Formula & Symmetry & Method & Result \\
\hline
Ta$_{2}$MoCo & P4/mmm & MACE-MPA-0 (machine-learned potential) & Hill-averaged shear modulus G$_{H}$ 72.82 GPa; modulus of elasticity (Hill average) 195.1 GPa; second-order elastic constant C$_{11}$ 373.8 GPa; second-order elastic constant C$_{12}$ 152.5 GPa; second-order elastic constant C$_{13}$ 125.4 GPa; second-order elastic constant C$_{33}$ 289.2 GPa \\
chalcopyrite copper gallium diselenide & - & DFT-HSE06 & Hill-averaged shear modulus G$_{H}$ 31.09 GPa; modulus of elasticity (Hill average) 80.50 GPa; second-order elastic constant C$_{11}$ 90.03 GPa; second-order elastic constant C$_{12}$ 50.68 GPa; second-order elastic constant C$_{13}$ 53.39 GPa; second-order elastic constant C$_{33}$ 93.48 GPa \\
SrReF$_{6}$ & Fm$\bar{3}$m & DFT-PBEsol & Hill-averaged shear modulus G$_{H}$ 18.50 GPa; modulus of elasticity (Hill average) 49.70 GPa; second-order elastic constant C$_{11}$ 136.9 GPa; second-order elastic constant C$_{12}$ 10.85 GPa; second-order elastic constant C$_{44}$ 5.41 GPa; largest atomic spin magnetic moment 1.704 Bohr magnetons \\
Ta4Pt4SiGe3 & Cm & MACE-MPA-0 (machine-learned potential) & Hill-averaged shear modulus G$_{H}$ 50.53 GPa; modulus of elasticity (Hill average) 136.6 GPa; largest normal-mode wavenumber at the simulation cell's Brillouin-zone center 319.8 1/cm; mixing enthalpy with respect to P21/m TaPtGe and P21/m TaPtSi 6.256 meV/atom; isotropic Poisson ratio (VRH) 0.352; longitudinal sound velocity v$_{l}$ (polycrystalline) 3.881 km s⁻¹ \\
TiNbSi$_{4}$ & C2/m & PET-OMAD-S (machine-learned potential) & Hill-averaged shear modulus G$_{H}$ 90.51 GPa; modulus of elasticity (Hill average) 224.5 GPa; isotropic Poisson ratio (VRH) 0.240; longitudinal sound velocity v$_{l}$ (polycrystalline) 7.346 km s⁻¹; transverse acoustic velocity v$_{T}$ in polycrystalline form 4.295 km s⁻¹; Debye temperature (elastic) 584.5 K \\
RbLiH2Br2Cl2 & C2 & DFT-r2SCAN & Hill-averaged shear modulus G$_{H}$ 6.30 GPa; modulus of elasticity (Hill average) 16.22 GPa; largest normal-mode wavenumber at the simulation cell's Brillouin-zone center 1472 1/cm; mixing enthalpy with respect to I222 RbLiH$_{2}$Cl$_{4}$ and I222 RbLiH$_{2}$Br$_{4}$ -4.748 meV/atom; isotropic Poisson ratio (VRH) 0.287; longitudinal sound velocity v$_{l}$ (polycrystalline) 2.811 km s⁻¹ \\
La$_{3}$IrIn$_{3}$Sn$_{2}$ & P$\bar{6}$2m & PET-OMat-S (machine-learned potential) & Hill-averaged shear modulus G$_{H}$ 33.13 GPa; modulus of elasticity (Hill average) 83.77 GPa; second-order elastic constant C$_{11}$ 89.89 GPa; second-order elastic constant C$_{12}$ 39.97 GPa; second-order elastic constant C$_{13}$ 41.42 GPa; second-order elastic constant C$_{33}$ 110.8 GPa \\
Ca3Pd2Au & P4/mmm & PET-MAD-S 1.6 (machine-learned potential) & Hill-averaged shear modulus G$_{H}$ 24.23 GPa; modulus of elasticity (Hill average) 63.90 GPa; second-order elastic constant C$_{11}$ 90.34 GPa; second-order elastic constant C$_{12}$ 43.85 GPa; second-order elastic constant C$_{13}$ 42.48 GPa; second-order elastic constant C$_{33}$ 89.54 GPa \\
Ba$_{2}$YInAg$_{2}$S$_{2}$Se$_{4}$ & C2/m & MACE-MPA-0 (machine-learned potential) & Hill-averaged shear modulus G$_{H}$ 19.90 GPa; modulus of elasticity (Hill average) 50.66 GPa; largest normal-mode wavenumber at the simulation cell's Brillouin-zone center 232.2 1/cm; isotropic Poisson ratio (VRH) 0.273; longitudinal sound velocity v$_{l}$ (polycrystalline) 3.364 km s⁻¹; transverse acoustic velocity v$_{T}$ in polycrystalline form 1.880 km s⁻¹ \\
Mn$_{6}$Fe$_{3}$Co$_{2}$Ni & Cm & MACE-MPA-0 (machine-learned potential) & Hill-averaged shear modulus G$_{H}$ 102.3 GPa; modulus of elasticity (Hill average) 258.7 GPa; largest normal-mode wavenumber at the simulation cell's Brillouin-zone center 244.5 1/cm; mixing enthalpy with respect to Cm Mn$_{2}$FeNi and Cm Mn$_{2}$FeCo -0.829 meV/atom; isotropic Poisson ratio (VRH) 0.265; longitudinal sound velocity v$_{l}$ (polycrystalline) 6.039 km s⁻¹ \\
PbGe$_{3}$O$_{8}$ & P2 & DFT-r2SCAN & Hill-averaged shear modulus G$_{H}$ 98.37 GPa; modulus of elasticity (Hill average) 257.1 GPa; mixing enthalpy with respect to Pbcn PbO$_{2}$ and Pbcn GeO$_{2}$ 58.77 meV/atom; isotropic Poisson ratio (VRH) 0.307; longitudinal sound velocity v$_{l}$ (polycrystalline) 6.870 km s⁻¹; transverse acoustic velocity v$_{T}$ in polycrystalline form 3.628 km s⁻¹ \\
ordered Cs$_{0.5}$K$_{0.5}$AsF$_{4}$ & C2 & SevenNet-l3i5 (machine-learned potential) & Hill-averaged shear modulus G$_{H}$ 5.53 GPa; modulus of elasticity (Hill average) 14.36 GPa; largest normal-mode wavenumber at the simulation cell's Brillouin-zone center 582.3 1/cm; mixing enthalpy with respect to C2 CsAsF$_{4}$ and C2 KAsF$_{4}$ 0.700 meV/atom; isotropic Poisson ratio (VRH) 0.298; longitudinal sound velocity v$_{l}$ (polycrystalline) 2.449 km s⁻¹ \\
KRbLi2Te2 & P4mm & DFT-r2SCAN & Hill-averaged shear modulus G$_{H}$ 11.63 GPa; modulus of elasticity (Hill average) 29.20 GPa; mixing enthalpy with respect to P4/nmm RbLiTe and P4/nmm KLiTe 3.734 meV/atom; isotropic Poisson ratio (VRH) 0.256; longitudinal sound velocity v$_{l}$ (polycrystalline) 3.196 km s⁻¹; transverse acoustic velocity v$_{T}$ in polycrystalline form 1.831 km s⁻¹ \\
ordered Mg$_{2}$Sn$_{0.5}$Ge$_{0.5}$O$_{4}$ & F$\bar{4}$3m & DFT-HSE06 & Hill-averaged shear modulus G$_{H}$ 86.84 GPa; modulus of elasticity (Hill average) 221.7 GPa; mixing enthalpy with respect to Fd$\bar{3}$m Mg$_{2}$GeO$_{4}$ and Fd$\bar{3}$m Mg$_{2}$SnO$_{4}$ 12.02 meV/atom; isotropic Poisson ratio (VRH) 0.277; longitudinal sound velocity v$_{l}$ (polycrystalline) 7.783 km s⁻¹; transverse acoustic velocity v$_{T}$ in polycrystalline form 4.325 km s⁻¹ \\
VNi$_{5}$ & C2/m & MEAM (force field) & Hill-averaged shear modulus G$_{H}$ 108.7 GPa; modulus of elasticity (Hill average) 274.6 GPa; isotropic Poisson ratio (VRH) 0.263; longitudinal sound velocity v$_{l}$ (polycrystalline) 6.432 km s⁻¹; transverse acoustic velocity v$_{T}$ in polycrystalline form 3.648 km s⁻¹; Debye temperature (elastic) 532.5 K \\
TiMo11 & Cmmm & MACE-MPA-0 (machine-learned potential) & Hill-averaged shear modulus G$_{H}$ 106.0 GPa; modulus of elasticity (Hill average) 283.8 GPa; isotropic Poisson ratio (VRH) 0.339; longitudinal sound velocity v$_{l}$ (polycrystalline) 6.691 km s⁻¹; transverse acoustic velocity v$_{T}$ in polycrystalline form 3.301 km s⁻¹; Debye temperature (elastic) 440.6 K \\